Calculated properties

* Ag2InAlTe4 in P2221, (011) surface: r2SCAN surface energy 0.30 J/m²